Simulation summary

Within r²SCAN+rVV10//rev-vdW-DF2, the Hf(CH$_3$)$_2$ adsorbate on the Si termination of HfSi(210) (axis convention b < c < a) (remark: the same calculation in rev-vdW-DF2 missed its lab check) is found to have a formation energy (against Hf(s), CH4(g) and H2(g)) of 0.34 eV.